DFT results

## CHCHCHC* + O* → CCHCHC* + OH* on Rh(211)
optB88-vdW//rev-vdW-DF2 results
remark: the same calculation in rev-vdW-DF2 missed its lab check
transition-state energy relative to the separately adsorbed reactants: 1.22 eV

## orthorhombic Pca2_1 Hf0.5Zr0.5O2 doped with Ge on 6.25% of the cation sites, with uncompensated vacancies on 1.56% of the O sites, no applied stress, one quasirandom Hf15Zr15Ge2O63 supercell, single-domain homogeneous reversal by way of the T phase (P4_2/nmc)
r2SCAN+rVV10 results
remark: the tetragonal structure is distorted
transition-state volume per cation: 33.63 Å³
calculated band gap (at the transition state): 3.41 eV

## gas-phase reaction Co(CO)2(NO)(OH2) → Co(CO)2(NO) + H2O
a collision-limit estimate on ωB97M(2)//PBE0-D3(BJ) results
remark: not checked against measurements
log10 of an upper bound on the high-pressure rate constant in s⁻¹ at 200 °C: 10.6
log10 of an upper bound on the high-pressure rate constant in s⁻¹ at 300 °C: 11.7
log10 of an upper bound on the high-pressure rate constant in s⁻¹ at 400 °C: 12.4

## Co(CO)4 adsorbed on the Co/Si-terminated CoSi2(110) surface
r2SCAN+rVV10//rev-vdW-DF2 results
remark: the same calculation in rev-vdW-DF2 missed its lab check; a pose with a barely broken bond is lower; some starts fell apart, so it may be short-lived
adsorption energy ΔE_ads (exothermic negative): -2.02 eV
E_form using solid Co and CH4, H2O and H2 gases as references: 7.81 eV

## gas-phase reaction PH2(OEt) → PH2 + OEt
a collision-limit estimate on ωB97M(2)//PBE0-D3(BJ) results
remark: not checked against measurements
log10 of an upper bound on the high-pressure rate constant in s⁻¹ at 200 °C: -17.9
log10 of an upper bound on the high-pressure rate constant in s⁻¹ at 300 °C: -11.4
log10 of an upper bound on the high-pressure rate constant in s⁻¹ at 400 °C: -6.9

## reaction C6H6* → CHCHCHCHCHCH* on W(110)
rev-vdW-DF2 results
d(C–C) at the saddle point for the bond being cleaved: 1.96 Å
magnitude of the imaginary frequency at the transition state in the rigid-slab approximation: 387 cm^-1
transition-state net Bader charge of the adsorbate: -1.47 e
E_ZPE(TS) − E_ZPE(IS): -0.08 eV

## Hf(HCl)NCl3 adsorbed on Hf/N-terminated HfN(100)
RPBE//rev-vdW-DF2 results
remark: the same calculation in rev-vdW-DF2 missed its lab check; the program warned about an electronic state
E_form using solid Hf and HCl, NH3 and H2 gases as references: -6.89 eV

## amorphous Ga-Zn oxide (Ga:Zn = 1:1), Zn atom (bonded to 4 O; 3.74 Å from the defect) at an O vacancy holding one H (charge +1; as H on metal; the missing O was bonded to 1 Ga and 3 Zn; nearest metals Zn at 1.7 Å, Zn at 1.8 Å, Zn at 2.6 Å, Ga at 3.2 Å and Ga at 3.2 Å)
LAK on r2SCAN geometries results
remark: such values missed their lab check; a learned potential made the glass; includes a lasting rearrangement of the glass; the sign means little, as η is near 1
C_Q (e²qQ/h) of ⁶⁷Zn: -27.8 MHz

## (0001) surface of fluorinated α-Al2O3, 15.3 F atoms/nm², ligand transfer F* + HBr → Br* + HF, which hands Br to a top Al atom (originally bonded to 3 O and 3 F), surface unit cell of 1.37 nm²
transition-state theory on ωB97M-V//r2SCAN+rVV10 results
remark: r2SCAN+rVV10 missed its lab check on barriers; a lower path may exist
log10 of the rate in s⁻¹ at which a free site reacts over the barrier with the gas at 1 Torr, 150 °C: -38.0
log10 of the rate in s⁻¹ at which a free site reacts over the barrier with the gas at 1 Torr, 250 °C: -30.2
log10 of the rate in s⁻¹ at which a free site reacts over the barrier with the gas at 1 Torr, 350 °C: -24.8
lg(k/s⁻¹) at 150 °C, reactant already adsorbed: -30.6

## N on O's site in a stack of monoclinic HfO2(001) between TaC(001) electrodes, 2.1 Å from the electrode's outer plane at interface 1, at a site bonded to 2 Hf + 1 Ta, 7.5×10¹³ per cm²
DFT (r2SCAN) results
remark: one site in one model
number of electrons transferred from the defect to the electrode (Bader): -0.26
nearest-neighbour distance of the N atom (N–Hf): 1.92 Å
Bader charge of the N atom: -1.60 e

## clean Si0.75Ge0.25(001)-2×1, band of the antisymmetric Si-Cl stretch of Cl bonded to Si (one mode per cell) at the reacting site after the step SiH2Cl2(g) → SiHCl2* + H* (at the two atoms of one dimer (bare Si and bare Si)), 2.4 nm² supercell
r2SCAN+rVV10 results
remark: the product may have lower forms
avg. bond length (stretching bonds): 2.053 Å
bond-parallel Cartesian force constant k∥ between the two bonded atoms: 14.6 eV/Å²

## bare C54-TiSi2(001) surface relative to amorphous SiO2 (OH density 4.1 nm⁻²), initial uptake of tricarbonyl(trimethylenemethane)ruthenium after the inhibitor butanal (100 Pa; a full layer wherever it stays), at 10 Pa precursor
transition-state theory on optB88-vdW//r2SCAN+rVV10 (no better than guessing on published processes) results
remark: r2SCAN+rVV10 missed its lab check on sticking probabilities; first steps on ideal surfaces, not a film's selectivity; one patch of a glass that a learned potential made; the reference surface relaxed to a lower form; the slab has a lower form; this approach missed its lab check on selectivity; uptake on TiSi2(001) is rough
base-10 logarithm of the TiSi2(001)-to-SiO2 uptake rate ratio at 150 °C: -21.8

## tetragonal (P42/nmc) ZrO2:Ba with Ba at a cation-site fraction of 3.12% and compensating V_O at an O-site fraction of 1.56%, Zr31BaO63 SQS supercell, one configuration, matched to the polar phase's (111) plane at -1% biaxial strain, own lowest-energy orientation
r2SCAN+rVV10 results
average Bader charge per Ba atom: 1.53 e
average Bader charge per Zr atom: 2.69 e
average Bader charge per O atom: -1.35 e

## bare NiAl(110), surface Al atom (bonded to 6 Ni and 4 Al, and to F of the adsorbate; 0.1 Å above the adsorbate-free surface's top heavy atom; Al-Ni 2.46 to 2.62 Å, Al-Al 2.88 to 3.01 Å, Al-adsorbate F 1.70 Å; one of 2 alike) beside reacted SF6 (split into F3S (on Ni) and 3 × F (on Al)), coverage 1.08 per nm²
RPBE ΔSCF on r2SCAN+rVV10 geometries results
remark: its lab check passed, but had no case like this; its calibration, in a metal, may not carry over; other products may be lower
binding energy of the Al 2p3/2 photoemission line (zero at the Fermi level, calibrated using one measured line): 72.81 eV

## tetragonal (P42/nmc) Hf0.5Zr0.5O2 with Y on 6.25% of the cation sites and compensating vacancies on 1.56% of the O sites, clamped to the polar phase's (001) plane at -1% biaxial strain, in its own lowest orientation, one quasi-random Hf15Zr15Y2O63 cell
DFT-PBEsol results
remark: not checked against measurements
shortest pseudocubic lattice parameter: 4.999 Å
median of the three pseudocubic lattice parameters: 5.094 Å
largest pseudocubic lattice parameter: 5.201 Å

## W at the Σ5 (310)[001] symmetric tilt grain boundary in fcc Ir, substituting for Ir 2.9 Å from the boundary plane, one solute atom per 0.94 nm²
DFT (r2SCAN) results
remark: this method missed its lab check
E_seg vs. substitutional solute in bulk Ir (E_seg < 0: segregation favored): 0.10 eV

## Cl on Se's site in free-standing monolayer 1T-SnSe2
r2SCAN+rVV10 results
remark: depends on the cell's size; a lower bound, as the guest's own compounds aren't counted; not checked against measurements
energy of formation when neutral, tin-rich, taking chlorine from Cl2 gas: -1.44 eV
energy of formation when neutral, selenium-rich, taking chlorine from Cl2 gas: -0.88 eV

## gaseous CoF4⁻, quintet, anion of: cobalt tetrafluoride
ωB97X-D3(BJ) results
distance from central Co to ligand F: 1.804 Å
smallest angle between two Co–F bonds at the same Co atom: 103 deg
maximum bond angle θ(F-Co-F): 114 deg

## amorphous SiO2 with 4.1 OH/nm², reaction [C2H3O2]* + WF6 → F* + [C2H3O2]WF5 at a full inhibitor layer of acetic acid (bound by AcOH + OH* → C2H3O2* + H2O; 3.4 per nm²), less one molecule per cell,, surface cell area 1.45 nm², p = 10 Pa
transition-state theory on ωB97M-V//r2SCAN+rVV10 results
remark: not checked against measurements; an unconfirmed saddle; one patch of a glass that a learned potential made; the slab has a lower form; with estimated vibrations
log10 of the site-normalised net rate (s⁻¹) at 250 °C, parallel reactions not considered: -5.7
log10 of the site-normalised net rate (s⁻¹) at 400 °C, parallel reactions not considered: -4.9
log10 of the site-normalised net rate (s⁻¹) at 550 °C, parallel reactions not considered: -4.3

## amorphous In-Ga-Zn-O (In:Ga:Zn = 1:3:2), O atom (bonded to 2 Ga and 2 Zn; 3.59 Å from the defect) at an O vacancy (charge 0; the missing O was bonded to 2 In and 1 Ga; nearest metals In at 1.6 Å, Ga at 1.9 Å, In at 2.0 Å, Ga at 3.2 Å and Ga at 3.2 Å)
HSE06 on r2SCAN geometries results
remark: such values missed their lab check; a learned potential made the glass
C_Q (e²qQ/h) of ¹⁷O: -2.33 MHz

## the gas-phase dissociative electron attachment e⁻ + SiPh → Si⁻ + Ph
ωB97M-V//ωB97X-D3(BJ) results
remark: not checked against measurements
0 K thermochemical threshold energy: 2.30 eV

## reaction Ru(EtCp)2* → Ru(cyclo[C(CH2CH3)CCHCHCH])(EtCp)* + H* on Ru(10-15)
rev-vdW-DF2 results
remark: the barrier may be too low, as DFT didn't follow the whole path
breaking C-H bond distance at the TS: 1.42 Å
magnitude of the imaginary frequency at the transition state in the rigid-slab approximation: 440 cm^-1
transition-state net Bader charge of the adsorbate: -0.26 e
E_ZPE(TS) − E_ZPE(IS): -0.04 eV

## the gas-phase dissociative electron attachment e⁻ + Ru(EtCp)Et(CO)2 → Ru(EtCp)Et(CO)⁻ (rearranged) + CO
r2SCAN-D4//ωB97X-D3(BJ) results
remark: not checked against measurements
0 K thermochemical threshold energy: 1.00 eV

## beta-gallium sesquioxide, C_O, charge +4, at a 4-fold site of Ga and a 3-fold site of O, C1 symmetry, local vibrational mode: the highest of 3 found about its light atoms
PBEsol at r2SCAN's lattice results
remark: its lab check passed, but had no case like this; further local modes may be missing
harmonic vibrational frequency (80-site supercell, single k-point): 1384 cm^-1

## HfO2 (Pca2₁), (111)-oriented film, ε = +3% (biaxial), monodomain, x1 along the long cell axis, x3 along P referenced to fluorite
DFT (r2SCAN) results
remark: not checked against measurements
elastic stiffness C44: 83 GPa
elastic stiffness C55: 33 GPa
elastic stiffness C66: 98 GPa

## amorphous In-Ga-Zn oxide (In:Ga:Zn = 1:1:2), metal atom (of those within 4 Å) whose 1s level changes most at interstitial H (charge +1)
r2SCAN ΔSCF results
remark: not checked against measurements; a learned potential made the glass; without the cell's charged background, about 0.2 eV higher per unit of positive charge; some sites include a lasting rearrangement of the glass
average In 3d binding energy shift for 4 sites occupied by In, with respect to the In average in the defect-free film: 0.16 eV
In 3d binding energy minus its mean value in the defect-free film (minimum over 4 In sites): -0.01 eV
shift in In 3d core-electron binding energy (ΔCEBE) from the In average of the film without defects, maximum of 4 indium sites: 0.24 eV
average Zn 2p binding energy shift for 12 sites occupied by Zn, with respect to the Zn average in the defect-free film: 0.21 eV
Zn 2p binding energy minus its mean value in the defect-free film (minimum over 12 Zn sites): -0.28 eV
shift in Zn 2p core-electron binding energy (ΔCEBE) from the Zn average of the film without defects, maximum of 12 zinc sites: 0.59 eV

## homogeneous gas reaction in which IrCl(CO)2 oxidatively adds HCl to afford IrHCl2(CO)2
PW6B95-D3(BJ)//ωB97X-D3(BJ) results
remark: the same calculation in ωB97M-V missed its lab check on transition metals' reaction enthalpies
enthalpy of reaction at 298 K: -87.6 kJ/mol

## Pt2CuIn (P4/mmm)
PBEsol + Boltzmann transport results
remark: the same calculation in r2SCAN missed its lab check
electron-phonon resistivity at 295 K along [100]: 8.82 micro-ohm cm
phonon-limited electrical resistivity along c at 295 K: 5.37 micro-ohm cm
phonon-limited electrical resistivity at 295 K, averaged over directions: 7.26 micro-ohm cm

## the gas-phase reaction Ti(NEtMe)(OMe)3 → TiH(OMe)3 + MeN=CHMe
ωB97M-V//PBE0-D3(BJ) results
remark: not checked against measurements
HTS − H_reactants at 298 K, single step: 170.4 kJ/mol
Gibbs free energy of activation at 298 K and 1 bar (one step): 177 kJ/mol
Gibbs free energy of activation at 500 K and 1 bar (one step): 180 kJ/mol
Gibbs free energy of activation at 700 K and 1 bar (one step): 181 kJ/mol

## W native oxide, modeled as a-WO3 with 4.1 OH/nm², H2 adsorbed on a full inhibitor layer of (dimethylamino)trimethylsilane (bound by SiMe3(NMe2) + H* → SiC3H9* + C2H7N; 2.7 per nm²), 1.46 nm² surface unit cell
ωB97M-V//r2SCAN+rVV10 results
remark: r2SCAN+rVV10 missed its lab check on layers' densities and losses; one patch of a glass that a learned potential made
molecular adsorption energy, E(surface + molecule) − E(surface) − E(molecule): -0.09 eV

## elemental silicon (Fd-3m), interstitial Cr at the full screw dislocation core, Burgers vector 1/2⟨110⟩, line along ⟨110⟩, core structure: glide set, reconstructed with a double period, one defect per 15.4 Å of line
HSE06 on r2SCAN geometries results
remark: the same calculation in r2SCAN missed its lab check; the clean core has a lower form, which was corrected for
segregation energy to the dislocation with EF at VBM + 0.22 eV, sign chosen so that positive means attraction: 0.78 eV
segregation energy to the dislocation with EF at VBM + 0.95 eV, sign chosen so that positive means attraction: 1.02 eV

## underdense amorphous InGaZnO4 of density 4.75 g/cm³, Ga atom (bonded to 4 O; 3.21 Å from the defect) at interstitial H (charge +1; as a hydroxyl; nearest metals Ga at 2.4 Å, In at 2.6 Å, Zn at 2.8 Å, Ga at 3.2 Å and Zn at 3.3 Å)
HSE06 on r2SCAN geometries results
remark: such values missed their lab check; a learned potential made the glass
C_Q (e²qQ/h) of ⁷¹Ga: -18.4 MHz